First-principles data

formula, symmetry, theory, remark, alloy formation enthalpy from the P21/m parent compounds PtSeTe and GeSeTe [meV atom⁻¹]
PtGe₃Se₄Te₄, Cm, r2SCAN-L, doubtful: it includes the strain energy of another functional's geometry, 55.44